First-principles data

ScGa2AlN4 (Pm), +2.25% shear deformation between [100] and [010] / r²SCAN / electron effective mass 0.28 m_e
MgHgS2 (P21/m) / rev-vdW-DF2 / electron effective mass 0.20 m_e